According to r2SCAN, a vacancy paired with substitutional nitrogen in α-germanium (at the measured lattice, charge -3) (remark: such values missed their lab check; one k-point can split like atoms by about 0.3 eV) has an initial-state Ge 2p binding-energy shift from the perfect crystal (mean over 3 atoms 4.8 Å from the defect's centre) of -0.47 eV and an initial-state Ge 2p binding-energy shift from the perfect crystal (one atom 5.2 Å from the defect's centre) of -0.74 eV.